Calculated properties

According to MACE-MPA-0 (machine-learned potential), TiTaRuCu (space group F-43m) (at a pressure of 4 GPa) has a cell volume per atom of 14.8 Å³ per atom.

According to optB88-vdW, 2H-AuAlO2 (space group P63/mmc) has a cell volume per atom of 11.4 Å³ per atom.

At the r2SCAN+D4 level, CdZnBr2I2 (space group Pmm2) shows a cell volume per atom of 34.7 Å³ per atom.

According to DFT-PBE, NiCuAl (space group P3m1) has a cell volume per atom of 12.5 Å³ per atom.